| Formula | Symmetry | System | Method | Remark | Result |
|---|---|---|---|---|---|
| Rb2HgSe | Fm-3m | - | vdW-DF2 | - | incompressibility 19 GPa |
| AlCuRu2 | P4/mmm, no. 123 | - | DFT (PBEsol) | - | incompressibility 233 GPa |
| Hf3TaC4 | Cmmm | - | SOGGA | - | D(E) averaged from about 0.2 eV below to about 0.2 eV above EF 0.191 states/eV per atom |
| TaAg2AsO6 | P-1, no. 2 | - | TASK | doubtful | orientationally averaged effective hole mass (harmonic average) 2.996 m0 |
| Ti3Mg2 | R-3m | -2.4% biaxial strain in the (0001) plane, other dimensions held | DFT (r2SCAN) | - | net spin moment 0.42 Bohr magnetons per atom |
| Mg3SSeTe | Cm | - | DFT (PBEsol) | - | calculated band-gap energy 1.89 eV |
| V2MoAu | P4/mmm | - | HSEsol | - | calculated band-gap energy 0.00 eV |
| ZnTi4SiC2 | P-6m2, no. 187 | - | DFT (PBEsol) | without LO-TO splitting | highest-frequency Γ mode without LO–TO splitting 655 cm-1 |
| CuPd2Sc | I4/mmm, no. 139 | - | HISS+SOC | - | D(E) averaged from about 0.2 eV below to about 0.2 eV above EF 0.242 states/eV per atom; avg. Fermi velocity vF 8.693 10⁵ m/s |
| NiAu4Li | P4/mmm | - | DFT (PBEsol) | - | lowest optical-branch frequency at the BZ center (negative for an imaginary mode) 44.40 cm-1 |
| Zn2Au2LaBa | P-3m1, no. 164 | - | r2SCAN+SOC | - | V/N 25.5 A^3/atom |
| GeSiO4 | Cmmm, no. 65 | -2% biaxial strain parallel to (001) | DFT (r2SCAN) | - | calculated minimum direct band gap 4.283 eV |
| BAl6N6As | R3m | - | DFT (r2SCAN) | - | calculated band-gap energy 0.00 eV |
| Hf2Se | P63/mmc | - | HISS | without LO-TO splitting | highest-frequency Γ mode without LO–TO splitting 223 cm-1 |
| Nb2SrSe6 | C2/m, no. 12 | - | DFT (PBEsol) | - | orientationally averaged effective hole mass (harmonic average) 0.289 m0; Hill shear modulus 11.01 GPa; isotropic Young's modulus in the Voigt–Reuss–Hill (VRH) scheme 29.57 GPa; ν_VRH 0.343; isotropic aggregate VP 3.082 km s⁻¹ |
| ZnNa2SiS2Se2 | Fmm2, no. 42 | - | DFT (PBEsol) | without LO-TO splitting | highest-frequency Γ mode without LO–TO splitting 483 cm-1 |